Simulation summary

| Compound | System | Functional | Remark | Result |
|---|---|---|---|---|
| HF-mediated Si–N bond breaking with H₃O⁺ participation in the SiF₃-NH₂ cluster model of SiN_x in aqueous media | associative route in 1 M pre-associated etchant with 3 extra explicit solvent waters | ωB97M-V/C-PCM//B3LYP-D4 | this method missed its lab check; ωB97M-V's Si-N barriers are far below those from measured etch rates | Δ‡G at 25 °C (greatest increase from the reactants or any preceding local minimum) 72.2 kJ mol⁻¹; log10 of the reaction rate per bond in 1/s from the Eyring equation at 25 °C with the preassociated etchant complex at 1 M 0.1 |
| the aqueous cleavage of the Ge-Si bond of GeH2(SiH3)-SiH3 (a cluster model of SiGe) by HCl | 3 further explicit waters, etchant at 1 mol/L, its parts already together, direct path with no adduct | ωB97M-V/SMD//B3LYP-D4 | this method missed its lab check; ωB97M-V's barriers for Ge and SiGe are far above those from measured etch rates | Δ‡G at 25 °C (greatest increase from the reactants or any preceding local minimum) 152.5 kJ mol⁻¹; log10 of the reaction rate per bond in 1/s from the Eyring equation at 25 °C with the preassociated etchant complex at 1 M -13.9 |
| aqueous-phase Ge–H scission of GeH₃-H by the OH⁻ ion | associative attack at 1 molar etchant, with 3 more water molecules included explicitly | ωB97M-V/SMD//B3LYP-D4 | this method missed its lab check; rough, as its top isn't a saddle; ωB97M-V's barriers for Ge and SiGe are far above those from measured etch rates | Δ‡G at 25 °C (greatest increase from the reactants or any preceding local minimum) 117.3 kJ mol⁻¹; decadic logarithm of the Eyring–Polanyi rate per bond in s⁻¹ at 25 °C with etchant at 1 mol dm⁻³ -7.8; log10 of the dilute-limit bimolecular TST rate constant per bond in M⁻¹ s⁻¹ at 25 °C -7.8 |
| H₃PO₄-promoted aqueous-phase hydrolysis of the Si-O linkage in the Si(OH)₃-OSiH₃ cluster representing SiO₂ | associative attack at 1 molar etchant, with 3 more water molecules included explicitly | PBE0-D3(BJ)/SMD//B3LYP-D4 | this method missed its lab check | Δ‡G at 25 °C (greatest increase from the reactants or any preceding local minimum) 79.6 kJ mol⁻¹; decadic logarithm of the Eyring–Polanyi rate per bond in s⁻¹ at 25 °C with etchant at 1 mol dm⁻³ -1.2 |
| H₃PO₄-promoted aqueous-phase hydrolysis of the Si-O linkage in the SiF₃-OSi(OH)₂F cluster representing SiO₂ | 3 extra explicit H2O, [etchant] = 1 M, associative alternative to the lowest pathway found | LC-ωPBE-D3(BJ)/SMD//B3LYP-D4 | this method missed its lab check; rough, as a constrained structure stands in for a saddle | Δ‡G at 25 °C (greatest increase from the reactants or any preceding local minimum) 39.8 kJ mol⁻¹ |
| hydrolytic cleavage of the silicon–carbon bond in Si(OH)₃-CH₂SiH₃ (a molecular model for SiC or SiCO) by liquid water | 2 further explicit waters, in pure water, a second alternative to the lowest path found, dissociative path | DLPNO-CCSD(T)/CBS//B3LYP-D4 plus ωB97M-V/SMD solvation | this method missed its lab check | Δ‡G at 25 °C (greatest increase from the reactants or any preceding local minimum) 222.2 kJ mol⁻¹ |
| aqueous cleavage of the Si-O bond of Si(OH)3-OAs(OH)2 (a cluster model of arsenic-doped oxide) by water | +3 explicit H2O, pure H2O, associative, not the lowest path found | LC-ωPBE-D3(BJ)/SMD//B3LYP-D4 | this method missed its lab check | Δ‡G at 25 °C (greatest increase from the reactants or any preceding local minimum) 77.8 kJ mol⁻¹ |
| HF-aided breaking of the Si-Cl bond of SiCl₃-Cl by H2O under aqueous conditions | microsolvated by 3 additional waters, etchant at 1 mol L⁻¹, second alternative to the lowest-energy path found, associative mechanism | ωB97M-V/SMD//B3LYP-D4 | this method missed its lab check | Δ‡G at 25 °C (greatest increase from the reactants or any preceding local minimum) 58.8 kJ mol⁻¹ |
| the aqueous cleavage of the Si-C bond of SiF3-CH3 (a cluster model of a low-k organosilicate) by HF with H3O⁺ | 3 further explicit waters, etchant at 1 mol/L, its parts already together, associative path | ωB97M-V/C-PCM//B3LYP-D4 | this method missed its lab check | Δ‡G at 25 °C (greatest increase from the reactants or any preceding local minimum) 165.1 kJ mol⁻¹; log10 of the reaction rate per bond in 1/s from the Eyring equation at 25 °C with the preassociated etchant complex at 1 M -16.1 |
| the aqueous cleavage of the Ta-O bond of TaO(OH)2-OTaO(OH)2 (a cluster model of Ta2O5) by acid hydrolysis with H3O⁺ | no further explicit waters, etchant at 1 mol/L, hydrolysis | LC-ωPBE-D3(BJ)/SMD//B3LYP-D4 | this method missed its lab check; the metal has fewer neighbors than in many solids, so may react far more easily than its film; the metal may hold too few waters; with so few waters the separated reactants lie too high, so the etchant seems too reactive; ωB97M-V's barriers on metals are below measured ones; forms with a further bridge, which can be much lower, were left out | Δ‡G at 25 °C (greatest increase from the reactants or any preceding local minimum) 60.8 kJ mol⁻¹; decadic logarithm of the Eyring–Polanyi rate per bond in s⁻¹ at 25 °C with etchant at 1 mol dm⁻³ 2.1 |
| Ge-H bond scission by HF in GeH(GeH₃)F-H (a Ge model cluster) in water | associative attack at 1 molar etchant, with 3 more water molecules included explicitly | PBE0-D3(BJ)/SMD//B3LYP-D4 | this method missed its lab check; ωB97M-V's barriers for Ge and SiGe are far above those from measured etch rates | Δ‡G at 25 °C (greatest increase from the reactants or any preceding local minimum) 118.8 kJ mol⁻¹; decadic logarithm of the Eyring–Polanyi rate per bond in s⁻¹ at 25 °C with etchant at 1 mol dm⁻³ -8.0 |
| oxidative reaction of the HO₂⁻ ion with the Ge–Ge linkage of GeH₂(OH)–GeH₃ (a molecular model of germanium) in aqueous medium | 3 extra explicit H2O, [etchant] = 1 M, multistep oxidation, not the lowest path found | LC-ωPBE-D3(BJ)/SMD//B3LYP-D4 | this method missed its lab check; rough, as a constrained structure stands in for a saddle; ωB97M-V's barriers for Ge and SiGe are far above those from measured etch rates | Δ‡G at 25 °C (greatest increase from the reactants or any preceding local minimum) 122.0 kJ mol⁻¹ |